Ca3PdAl3Ge2 in P-62m, no. 189, (10-10) surface plane, 6.0 Å thick by HSE06 hybrid DFT (remark: doubtful: it includes the strain energy of another functional's geometry) -> surface energy 1.2 J/m2
CuInCrS4 in Imma, no. 74 by rVV10 -> density of states within about 0.4 eV of the Fermi level 0.562 states/eV per atom, spin polarisation near the Fermi level 52.37 %, largest spin moment on one atom 2.534 μB